First-principles data

[GW (G0W0@PBE)] ordered In0.5Al0.5N (P3m1), +2.25% uniaxial strain along [1-100], other dimensions held: calculated lowest direct band-gap energy E_dir = 1.703 eV; vs lab value: In0.5Al0.5N (alloy, wurtzite, P63mc): optical gap 2.56 eV (film, sputtered on sapphire, degenerate n-type 10^20-10^21 cm-3, Burstein-Moss shifted)